First-principles data

crystal	case	method	remark	result
AlN(10-10), with one NH2 on each top Al and one H on each top N	band of the antisymmetric N-H stretch of weakly hydrogen-bonded NH2 bonded to Al and Mo (one mode per cell) at the reacting site after the step N-H* + MoO2Cl2 → N-MoO2Cl* + HCl, 0.9 nm² cell	r2SCAN+rVV10	not checked against measurements; the product may have lower forms	IR intensity per cell with the field normal to the surface 1.1 km/mol
NH₂/H-terminated Si(100)-(2×1) (one of each per dimer, all NH₂ on the same side of the dimer row)	band of the bend of SiH bonded to three Si (6 modes per cell) at the reacting site before the step N-H* + HfCl4 → N-HfCl3* + HCl, supercell cross-section 1.2 nm²	DFT (PBEsol)	not checked against measurements; rough, from few k-points	per-cell infrared absorption intensity summed over x and y in the surface plane 1700 km/mol
β-Si₃N₄(0001) functionalized with NH₂ at 6.0/nm² and NH at 6.0/nm²	band of the bend of NH bonded to two Si (the lower in wavenumber of 2 such; one mode per cell) at the reacting site before the step N-H* + SiMe3Cl → N-SiMe2Cl* + CH4, supercell cross-section 1.5 nm²	HSE06-D3(BJ)	not checked against measurements; less sure, as it couples to atoms that were held	IR intensity per cell with the field normal to the surface 0.1 km/mol
a-SiO₂ (4.1 OH/nm²)	band of the Si-O stretch of OH bonded to Si (mixed with the motion of the slab's own bonds; the lower in wavenumber of 2 such; one mode per cell) at the reacting site after the step O-H* + SiMe3(NMe2) → O-SiMe2(NMe2)* + CH4, supercell cross-section 1.5 nm²	rev-vdW-DF2	not checked against measurements; one small patch, and a learned potential made the glass; the product may have lower forms	IR intensity per cell with the field normal to the surface 5.1 km/mol
hydroxylated monoclinic HfO2(-111), with 2.3 terminal OH and 2.3 bridging OH per nm²	band of the bend of OH bonded to two Hf (the lower in wavenumber of 2 such; one mode per cell) at the reacting site after the step O-H* + SiMe2(NMe2)2 → O-SiMe2(NMe2)* + HNMe2, 1.3 nm² cell	DFT (PBEsol)	not checked against measurements; the product may have lower forms; rough, from few k-points	per-cell infrared absorption intensity summed over x and y in the surface plane 17 km/mol
hydroxylated α-Al₂O₃(0001) surface with 15.3 bridging OH groups per nm²	band of the bend of OH bonded to two Al and Hf (the 3rd highest in wavenumber of 3 such; one mode per cell) at the reacting site after the step O-H* + O-HfCl3* → (O)2HfCl2* + HCl (earlier: HfCl4 binds at O-H and loses Cl as HCl), supercell cross-section 1.4 nm²	DFT (PBEsol)	not checked against measurements; the product may have lower forms; rough, from few k-points	per-cell infrared absorption intensity summed over x and y in the surface plane 4.0 km/mol
GaN(0001) with NH₂ and NH₃ coadsorbed in a 3:1 ratio and occupying all top-layer Ga sites	band of the rock of NH2 bonded to Ga (mixed with the wag of NH2 bonded to Ga; the 2nd highest in wavenumber of 3 such; 4 modes per cell), supercell cross-section 1.0 nm²	DFT (PBEsol)	not checked against measurements; the slab has an unscreened polarization field; rough, from few k-points	per-cell infrared absorption intensity summed over x and y in the surface plane 230 km/mol
OH/H-terminated Ge(100)-(2×1) (one of each per dimer, all OH on the same side of the dimer row)	band of the symmetric C-H stretch of CH3 bonded to N (mixed with the C-H stretch of CH2 bonded to C and N; 3 modes per cell) at the reacting site after the step O-H* + Hf(NEtMe)4 → O-Hf(NEtMe)3* + HNEtMe, supercell cross-section 1.3 nm²	DFT (PBEsol)	not checked against measurements; the product may have lower forms; rough, from few k-points	per-cell infrared absorption intensity summed over x and y in the surface plane 320 km/mol
H:Si₀.₅Ge₀.₅(100)-2×1 with both atoms of every dimer singly H-terminated	band of the Si-H stretch of SiH bonded to two Ge and Si (mixed with the Si-H stretch of SiH bonded to three Ge; 2 modes per cell) at the reacting site before the step Si-H* + Hf(NMe2)4 → Si-Hf(NMe2)3* + HNMe2, supercell cross-section 1.2 nm²	DFT (PBEsol)	not checked against measurements; one random arrangement of the alloy	IR intensity per cell with the field normal to the surface 45 km/mol